Task: estimate the r²SCAN result for V_Si near the interface of a pseudomorphic Si0.5Ge0.5 epilayer on Si(001) (Δz = 0.7 Å into Si from interface 1, bonded to 1 Ge, 3 Si) (remark: one site in one model; shallow levels aren't counted; the defect moves or rebonds away from this site).
Answer: thermodynamically stable charge state for EF at the Si0.5Ge0.5 valence band maximum -1 e and q(EF = E_CBM), Si0.5Ge0.5 -2 e

Q: What does HSE06 give for a dangling bond on Si back-bonded to one Ge, one O and one Si near the interface between SiO2 and Si0.5Ge0.5(001) strained to the Si lattice (depth in Si0.5Ge0.5 = 0.7 Å, relative to interface 2) (remark: one site in one model; shallow levels aren't counted)?
A: The thermodynamically stable charge state for EF at the Si0.5Ge0.5 valence band maximum is 1 e and the q(EF = E_CBM), Si0.5Ge0.5 is 0.00 e.